Relaxed structures from a DFT study of Ru(cyclo[CCHCHCHCH]) adsorbed on Al/Ru-terminated RuAl(110)

They can include metastable forms and reference structures, such as a clean host or a free molecule. Learned potentials proposed many of the starting structures, and made any amorphous part.

A slab (Al32C5H4Ru33), relaxed in rev-vdW-DF2 with the first 32 atoms held:
74
Lattice="10.3674 0 0 -3.4558 9.7744 0 0 0 25" pbc="T T F"
Ru 0.864 1.222 6
Al 3.456 1.222 6
Ru 6.048 1.222 6
Al 8.639 1.222 6
Al 0 3.665 6
Ru 2.592 3.665 6
Al 5.184 3.665 6
Ru 7.776 3.665 6
Ru -0.864 6.109 6
Al 1.728 6.109 6
Ru 4.32 6.109 6
Al 6.912 6.109 6
Al -1.728 8.553 6
Ru 0.864 8.553 6
Al 3.456 8.553 6
Ru 6.048 8.553 6
Al 0 0 8.116
Ru 2.592 0 8.116
Al 5.184 0 8.116
Ru 7.776 0 8.116
Ru -0.864 2.444 8.116
Al 1.728 2.444 8.116
Ru 4.32 2.444 8.116
Al 6.912 2.444 8.116
Al -1.728 4.887 8.116
Ru 0.864 4.887 8.116
Al 3.456 4.887 8.116
Ru 6.048 4.887 8.116
Ru -2.592 7.331 8.116
Al 0 7.331 8.116
Ru 2.592 7.331 8.116
Al 5.184 7.331 8.116
Ru 0.865 1.222 10.217
Al 3.444 1.207 10.17
Ru 6.041 1.22 10.224
Al 0.002 3.645 10.225
Ru 2.599 3.675 10.228
Al 5.181 3.667 10.214
Ru 7.775 3.672 10.224
Ru -0.85 6.104 10.204
Al 1.727 6.11 10.192
Ru 4.313 6.099 10.228
Al 6.921 6.126 10.171
Al -1.722 8.548 10.229
Ru 0.873 8.541 10.205
Al 3.476 8.557 10.225
Ru 6.048 8.552 10.216
Al 8.655 1.211 10.286
Al 6.979 2.395 12.22
Ru 2.63 0.057 12.297
Al 1.704 2.495 12.333
Al -1.708 4.858 12.319
Ru 0.854 4.951 12.29
Ru 2.529 7.319 12.29
Al 5.128 7.336 12.332
Ru 7.734 7.277 12.297
Al -0.07 7.38 12.35
Al -3.405 9.738 12.306
Al 1.763 9.765 12.32
Ru 4.283 2.421 12.367
Al 3.434 4.903 12.366
Ru 6.056 4.93 12.367
Ru -0.826 2.417 12.474
Ru 4.358 9.747 12.473
Ru 5.628 3.351 14.114
C 7.228 0.766 14.508
C 7.188 2.248 14.481
C 8.599 2.704 14.508
C 8.599 0.34 14.55
C 9.457 1.554 14.551
H 6.402 0.181 14.911
H 8.875 3.677 14.912
H 0.061 1.552 15.047
H 5.468 9.199 15.047

A slab (Al32C5H4Ru33), relaxed in rev-vdW-DF2 with the first 32 atoms held:
74
Lattice="10.3674 0 0 -3.4558 9.7744 0 0 0 25" pbc="T T F"
Ru 0.864 1.222 6
Al 3.456 1.222 6
Ru 6.048 1.222 6
Al 8.639 1.222 6
Al 0 3.665 6
Ru 2.592 3.665 6
Al 5.184 3.665 6
Ru 7.776 3.665 6
Ru -0.864 6.109 6
Al 1.728 6.109 6
Ru 4.32 6.109 6
Al 6.912 6.109 6
Al -1.728 8.553 6
Ru 0.864 8.553 6
Al 3.456 8.553 6
Ru 6.048 8.553 6
Al 0 0 8.116
Ru 2.592 0 8.116
Al 5.184 0 8.116
Ru 7.776 0 8.116
Ru -0.864 2.444 8.116
Al 1.728 2.444 8.116
Ru 4.32 2.444 8.116
Al 6.912 2.444 8.116
Al -1.728 4.887 8.116
Ru 0.864 4.887 8.116
Al 3.456 4.887 8.116
Ru 6.048 4.887 8.116
Ru -2.592 7.331 8.116
Al 0 7.331 8.116
Ru 2.592 7.331 8.116
Al 5.184 7.331 8.116
Ru 0.872 1.216 10.236
Al 3.455 1.212 10.223
Ru 6.049 1.248 10.193
Al 8.646 1.205 10.21
Al 0.018 3.664 10.21
Ru 2.61 3.657 10.219
Al 5.2 3.691 10.19
Ru 7.789 3.655 10.205
Ru -0.89 6.097 10.191
Al 1.706 6.095 10.214
Ru 4.307 6.117 10.218
Al 6.891 6.084 10.191
Ru 6.062 8.538 10.219
Al -1.719 8.557 10.223
Al 3.462 8.578 10.214
Ru 0.862 8.555 10.262
Ru 7.809 0.012 12.323
Al 5.241 0.171 12.316
Ru -0.859 2.441 12.291
Al 6.932 2.453 12.333
Ru 4.325 2.561 12.263
Ru 0.861 4.849 12.323
Ru 6.04 4.889 12.318
Al 8.633 4.865 12.332
Al -0.143 7.216 12.307
Ru 7.665 7.287 12.261
Al 1.746 2.417 12.365
Al 3.419 4.968 12.356
Al 5.096 7.335 12.357
Ru 2.488 7.406 12.357
Al -3.427 9.768 12.366
Ru -0.839 9.753 12.441
Ru 1.136 8.344 14.14
C -0.607 9.566 14.47
H -1.606 7.58 14.919
H 4.377 1.394 14.955
C 3.969 0.409 15.177
C -0.817 8.293 15.157
C 0.173 8.126 16.174
C 0.994 9.294 16.187
H 0.297 7.253 16.811
H 1.85 9.462 16.836

A slab (Al32C5H4Ru33), relaxed in rev-vdW-DF2 with the first 32 atoms held:
74
Lattice="10.3674 0 0 -3.4558 9.7744 0 0 0 25" pbc="T T F"
Ru 0.864 1.222 6
Al 3.456 1.222 6
Ru 6.048 1.222 6
Al 8.639 1.222 6
Al 0 3.665 6
Ru 2.592 3.665 6
Al 5.184 3.665 6
Ru 7.776 3.665 6
Ru -0.864 6.109 6
Al 1.728 6.109 6
Ru 4.32 6.109 6
Al 6.912 6.109 6
Al -1.728 8.553 6
Ru 0.864 8.553 6
Al 3.456 8.553 6
Ru 6.048 8.553 6
Al 0 0 8.116
Ru 2.592 0 8.116
Al 5.184 0 8.116
Ru 7.776 0 8.116
Ru -0.864 2.444 8.116
Al 1.728 2.444 8.116
Ru 4.32 2.444 8.116
Al 6.912 2.444 8.116
Al -1.728 4.887 8.116
Ru 0.864 4.887 8.116
Al 3.456 4.887 8.116
Ru 6.048 4.887 8.116
Ru -2.592 7.331 8.116
Al 0 7.331 8.116
Ru 2.592 7.331 8.116
Al 5.184 7.331 8.116
Ru 0.855 1.231 10.239
Al 3.447 1.226 10.186
Ru 6.042 1.202 10.199
Al 8.651 1.217 10.235
Al 5.176 3.649 10.213
Ru 2.596 3.678 10.22
Ru -0.845 6.106 10.185
Al 1.73 6.12 10.226
Ru 4.323 6.082 10.223
Al 6.927 6.142 10.167
Al -1.728 8.546 10.228
Al 3.457 8.533 10.233
Ru 0.86 8.555 10.193
Ru 6.035 8.558 10.199
Al -0.004 3.648 10.252
Ru 7.784 3.671 10.255
Al 6.936 2.356 12.17
Ru 2.675 0.044 12.295
Al 1.718 2.473 12.303
Al -1.71 4.921 12.265
Ru 0.853 4.911 12.307
Ru 6.052 4.942 12.339
Ru 2.559 7.321 12.315
Al 5.148 7.334 12.325
Ru 7.741 7.294 12.304
Al -0.042 7.355 12.337
Al -3.342 9.719 12.274
Al 1.801 9.753 12.313
Ru 4.305 2.422 12.403
Al 3.429 4.887 12.374
Ru 4.419 9.752 12.386
Ru 9.492 2.429 12.784
Ru 5.838 3.363 14.084
H 7.589 0.283 14.349
C 8.227 1.228 14.271
C 7.659 2.593 14.408
C 9.624 1.273 14.681
C 8.816 3.436 14.694
H -0.129 0.4 14.905
C -0.384 2.631 14.928
H 8.761 4.503 14.906
H 0.568 2.984 15.32
